Simulation summary

SnIn6Pb11Te12I6 (P2), (010) surface plane
functional: r2SCAN+rVV10
specific surface energy: 0.27 J m⁻²

Ru15IrSi16 (Fm-3m)
functional: a learned potential, Reuss's bound at 300 K, on a structure that the potential relaxed and DFT didn't
Reuss bulk modulus at 300 K from a machine-learning interatomic potential: 266.5 GPa

BeZrN2 (P3m1)
functional: r2SCANh
volume per atom: 10.6 Å³/atom

Ac3GeN (Pm-3m), (100) surface plane
functional: r2SCAN meta-GGA
specific surface energy: 0.54 J m⁻²

NiCo3Hf2 (R-3m)
functional: r2SCAN meta-GGA
largest local moment: 1.48 μ_B
saturation magnetic polarisation J_s: 0.46 T
magnitude of the spin polarisation of the Fermi-level density of states: 33 %
energy gain of the FM state over the most stable alternative spin configuration: 27 meV per magnetic atom

TiWC2 (P4/mmm)
functional: r2SCAN meta-GGA
volume per atom: 10.2 Å³/atom

Ga4Al2O9 (C2/m), carriers: electrons
functional: HSE06 with spin-orbit coupling where it matters, at 300 K
conduction-band DOS effective mass from HSE06: 0.32 m₀

Ga12O17 (C2/m)
functional: r2SCAN meta-GGA
volume per atom: 11.5 Å³/atom

Y2Se3 (Fddd)
functional: HSE06+D3
magnetization M: 0.00 μB/atom

Cu3LiSiTe4 (Pnma)
functional: r2SCAN meta-GGA
theoretical E_g^dir: 0.54 eV

SnCdRhLi (F-43m)
functional: RPBE
H adsorption energy (RPBE): -0.10 eV

TcNiSi14N32 (P-1)
functional: r2SCAN meta-GGA
magnetization M: 0.00 μB/atom

Pd5Ni2 (I4/mmm)
functional: r2SCAN meta-GGA
magnetization M: 0.46 μB/atom

NiAs-type TiAs, (10-10) surface plane
functional: r2SCAN meta-GGA
specific surface energy: 1.29 J m⁻²

Zr4In2GaN2 (P3m1)
functional: r2SCAN meta-GGA
ρ_calc: 7.13 g/cc
decomposition energy (negative if stable): 71 meV per atom
cohesive energy (E_coh): 5.53 eV/atom
density of states at the Fermi level: 0.35 per eV per atom

V4Sn3O16 (C2/m)
functional: r2SCAN meta-GGA
ρ_calc: 4.36 g/cc
decomposition energy (negative if stable): 39 meV per atom
cohesive energy (E_coh): 5.39 eV/atom

RbOsP2O8 (C2/m)
functional: HSE06 hybrid DFT
theoretical E_g^dir: 2.46 eV

Sn3Ni2La2Sb (Pmma), (001) surface plane, slab: large
functional: r2SCAN meta-GGA
hydrogen adsorption energy calculated with the r²SCAN functional: 0.17 eV
adsorption energy of CO calculated with the r²SCAN functional: -0.69 eV
E_ads(H) − E_ads(CO) (r²SCAN): 0.86 eV

W2AlGeSi2 (P4mm)
functional: r2SCAN meta-GGA
bulk modulus K: 207 GPa

InHfB (C2/m)
functional: r2SCAN+rVV10
theoretical energy band gap: 0.00 eV

AlSr3LiAs2Se2 (P2/m)
functional: r2SCAN+rVV10
modulus of elasticity in shear: 35 GPa
elastic modulus: 86 GPa

LaSc2S4 (Cmcm)
functional: r2SCAN meta-GGA
formation enthalpy: -2.33 eV/atom

ZnHgMg2Se4 (I-42m)
functional: r2SCAN+rVV10, without spin-orbit coupling, averaged at 300 K, over all directions
average hole effective mass: 0.92 m₀

CrLiSiO4 (P4122), element: Li, temperature: 1000, vacancies: 4
functional: PET-OMat, by classical dynamics
log₁₀ Li-ion conductivity (or upper bound) at 1000 K with 4% Li vacancies from MD with a universal interatomic potential: -0.68 S/cm
activation energy of lithium self-diffusion with 4% vacancies on the lithium sublattice from molecular dynamics with a universal machine-learning interatomic potential: 0.21 eV

ZnInGaP4H4 (I-4)
functional: HSE06 with spin-orbit coupling where it matters, averaged at 300 K, over all directions
HSE06 mean hole effective mass m_h*: 0.84 m₀

LiBiMgO4 (P4122), (112) surface
functional: r2SCAN+rVV10
remark: may be polar
specific surface energy: 1.42 J m⁻²

CaGeN2 (I-42d)
functional: DD-RSH-CAM with spin-orbit coupling
theoretical lowest direct band-to-band transition energy minus band gap in DD-RSH-CAM: 0.00 eV

IrBaTe2 (P4/nmm)
functional: r2SCAN meta-GGA
formation enthalpy: -0.97 eV/atom

Sn12GdSr2RbO16 (P3)
functional: r2SCAN meta-GGA
modulus of elasticity in shear: 19 GPa
elastic modulus: 48 GPa

Mg3B4 (R-3m)
functional: revTPSS
ρ_calc: 2.45 g/cc
density of states at the Fermi level: 0.25 per eV per atom

GaY3N2 (P63/mmc)
functional: r2SCAN meta-GGA
formation enthalpy: -1.44 eV/atom

Co8Fe3TiGe4 (Pm-3m), (211) surface plane
functional: r2SCAN meta-GGA
specific surface energy: 2.31 J m⁻²